[r2SCAN on HSE06 geometries] hafnon (hafnium(IV) silicate), pair made of a vacancy on the oxygen sublattice and a silicon-on-hafnium antisite defect (V_O–Si_Hf), charge +1, spin 1/2, about Cs symmetry, nucleus: O with 1 Si at 1.63 Å and 2 Hf at 2.20 to 2.23 Å, 1.63 Å from the atom with the most spin (remark: this charge is never the stable one; in a test radical the isotropic part was over 25% off the all-electron value): isotropic ¹⁷O hyperfine coupling a = -70.4 MHz, axial ¹⁷O hyperfine coupling b (A∥ = a + 2b) = -14.8 MHz
[r2SCAN+rVV10] hydroxylated (1̄11) face of monoclinic-phase HfO₂ bearing 2.3 terminal and 2.3 bridging OH groups per square nanometer, surface Hf atom (bonded to 6 O, and to N of the adsorbate; 1.8 Å below the adsorbate-free surface's top heavy atom; one of 2 alike) beside the adsorbed product of the step O-H* + Sn(NMe2)4 → O-Sn(NMe2)3* + HNMe2, adsorbed at a surface density of 0.76 × 10¹⁴ per cm² (remark: the product may have lower forms): shortest bond length Hf-O = 2.07 Å, longest bond length Hf-O = 2.28 Å, bond length Hf-N (to the adsorbate) = 2.45 Å
[HSE06 on r2SCAN geometries] amorphous oxide with a metal composition of In:Ga:Zn = 3:1:2, O atom (bonded to 2 In and 1 Ga; 2.77 Å from the defect) at an O vacancy with one H 4.4 Å away (charge -1; as H on metal; the missing O was bonded to 3 In; the metals nearest to the vacant site are In at 1.5 Å, In at 2.2 Å, Ga at 2.5 Å, In at 2.7 Å and In at 3.5 Å) (remark: such values missed their lab check; a learned potential made the glass; it may ionize in a larger cell; metals trap two of the electrons, and in HSE06 such forms are almost never as stable as charge +1; includes a lasting rearrangement of the glass): quadrupole coupling C_Q of ¹⁷O = 5.18 MHz
[rev-vdW-DF2] reaction CO* → C* + O* on Si-terminated HfSi(210) (axes b < c < a) (remark: not checked against measurements; the surface itself rearranges): reaction energy (each species adsorbed separately) = -1.02 eV